Computed values

Compound & Symmetry & System & Functional & Result & experiment \\
\hline
KLuTe$_{2}$ & R$\bar{3}$m & on the lattice of KGdTe2 & DFT-r2SCAN & shear modulus (Hill average) 18.07 GPa; Young's modulus (Hill average) 43.63 GPa; elastic constant C11 54.84 GPa; elastic constant C12 11.88 GPa; elastic constant C13 12.62 GPa & - \\
sphalerite-type CdTe & - & +3% shear strain between [001] and [110] & B3LYP & calculated smallest direct gap 1.688 eV & unstrained CdTe (F-43m): band gap 1.47 eV (300 K) \\